{"compound": "Pt3SeTe5", "space_group": "P31m, No. 157", "system": "neutral Te vacancy (site 2 of 2), supercell of 27 atoms", "method": "HSE06", "average DOS within approximately ±0.4 eV of the Fermi level [states/eV per atom]": 0.263}
{"compound": "Sc3Pd2Al3Si (scandium palladium aluminum silicide)", "space_group": "P-62m, No. 189", "method": "r2SCAN+SOC", "formation energy per atom [eV/atom]": -0.77}
{"compound": "TaSn4S5Se5", "space_group": "Cm, No. 8", "system": "free-standing 2D crystal, number of layers: 2", "method": "LDA", "remark": "doubtful", "WF [eV]": 5.59}
{"compound": "CaAg2GeSi", "space_group": "I4mm, No. 107", "method": "r2SCAN-L", "remark": "doubtful: it includes the strain energy of another functional's geometry", "formation energy per atom [eV/atom]": -0.25}
{"compound": "CsSnS3 (cesium tin sulfide)", "system": "(110) surface slab, thickness ≈ 7 Å, Te substituted for the outermost S", "method": "TM", "conduction band minimum below the vacuum level [eV]": 3.14}
{"compound": "Na3Sr3Sb2Bi", "space_group": "P-62m", "system": "(10-10) surface, 7.1 Å film", "method": "HSEsol+SOC", "IP [eV]": 3.10}
{"compound": "BiAsSe", "space_group": "Pnma, No. 62", "system": "(110) surface, 8.7 Å thick", "method": "HSE06", "computed minimum direct band gap [eV]": 1.520}
{"compound": "Zn4HfSn3O12 (zinc hafnium tin oxide)", "space_group": "P-1, No. 2", "method": "r2SCAN", "mean interatomic distance between tin and its 6 nearest neighbouring atoms [Å]": 2.073}
{"compound": "Mg2Pd3As2 (magnesium palladium arsenide)", "space_group": "C2/m, No. 12", "method": "LAK", "average DOS within approximately ±0.4 eV of the Fermi level [states/eV per atom]": 0.355}
{"compound": "davemaoite (CaSiO3)", "space_group": "Pm-3m, No. 221", "method": "optPBE-vdW", "computed largest energy gap near the Fermi level [eV]": 3.569, "computed energy of the lowest unoccupied state relative to the highest occupied state [eV]": 3.569}
{"compound": "rock-salt MgSe", "method": "r2SCAN+D3(BJ)", "computed largest energy gap near the Fermi level [eV]": 2.511, "computed energy of the lowest unoccupied state relative to the highest occupied state [eV]": 2.511, "experiment": "MgSe (zinc blende, F-43m): band gap 4.05 eV (300 K)"}
{"compound": "YBr3 (yttrium bromide)", "system": "neutral Br-on-Y antisite defect in a sheet, Br-rich limit, 32-atom supercell", "method": "MACE-MPA-0 (machine-learned potential)", "E_form [eV]": 0.32}